[DFT (LDA)] Ta4W2Ti3 (P-3m1, no. 164): volume = 16.3 Å³ per atom
[PET-OMat-S (machine-learned potential)] AgPN2 (I-42d): energy of formation = -0.08 eV per atom
[DFT-PBEsol] Nb2CdCl6 (C2/m): density of states within about 0.2 eV of the Fermi level = 0.325 states/eV per atom
[PET-OMat-S (machine-learned potential)] VCoSi (F-43m, no. 216): energy of formation = -0.54 eV per atom